Calculated properties

hybrid DFT (HSE06) predicts that C12H28N12O2 (No. 2) has a calculated band gap of 3.58 eV.